First-principles data

| crystal | space group | functional | result |
|---|---|---|---|
| half-Heusler LiGaSn | - | DFT-r2SCAN | ρ 5.12 g/cm^3; decomposition energy ΔEd (compound minus competing phases) -54 meV/atom; crystal binding energy relative to isolated atoms 2.87 eV per atom |
| NaEuO(SO4) | Cmme | DFT-r2SCAN | ρ 4.45 g/cm^3; decomposition energy ΔEd (compound minus competing phases) 109 meV/atom; crystal binding energy relative to isolated atoms 4.75 eV per atom; total DOS at the Fermi energy 0.12 per eV per atom |
| ScAl3C3 | P63/mmc | DFT-r2SCAN | ρ 3.32 g/cm^3; decomposition energy ΔEd (compound minus competing phases) -83 meV/atom; crystal binding energy relative to isolated atoms 5.87 eV per atom |
| Ti2Br3F3 | Amm2 | r²SCAN+rVV10 | ρ 3.61 g/cm^3; decomposition energy ΔEd (compound minus competing phases) 44 meV/atom; crystal binding energy relative to isolated atoms 4.63 eV per atom |
| Cs-Au-Sn compound Cs3AuSn2 | R3 | DFT-r2SCAN | ρ 4.66 g/cm^3; crystal binding energy relative to isolated atoms 2.30 eV per atom |
| PbSn2Br6 | C2/m | r²SCAN+rVV10 | ρ 5.37 g/cm^3; decomposition energy ΔEd (compound minus competing phases) 13 meV/atom; crystal binding energy relative to isolated atoms 3.00 eV per atom |
| WCoGe | Pnma | DFT-r2SCAN | ρ 13.20 g/cm^3; decomposition energy ΔEd (compound minus competing phases) 168 meV/atom; crystal binding energy relative to isolated atoms 5.43 eV per atom; total DOS at the Fermi energy 0.60 per eV per atom |
| serrabrancaite (MnPO4·H2O) | - | r²SCAN+U | ρ 3.13 g/cm^3; decomposition energy ΔEd (compound minus competing phases) -45 meV/atom |